Within PET-OMat-S+D3(BJ) (machine-learned potential), the Pb_Sb defect (6-fold site) in rhombohedral LaO12Sb5 in #166 (on 1 of 10 sublattice sites) is found to have a ΔE_sub of 3.46 eV.
Within DFT (PBEsol), a (110)-cut slab of CrCs2F6 (~13 Å thick, outermost F replaced by H) (remark: doubtful: the smearing may have much effect on the result) is found to have an ionization potential (IP) of 5.04 eV.
The V_Mg[0] defect in rhombohedral CrMg2S8Y3 in #166 (relative to the pure elements, supercell of 28 atoms) was studied in SevenNet-l3i5 (machine-learned potential), where its E_f equals 4.06 eV.
A (100)-cut slab of lanthanum vanadite (~8 Å thick, outermost O replaced by S) was studied in DFT (PBEsol), where its mean nearest-neighbor separation equals 2.094 Å, its distance between the outermost atomic planes equals 8.761 Å and its nearest-neighbor distance between a substituted site and the rest of the film equals 2.301 Å.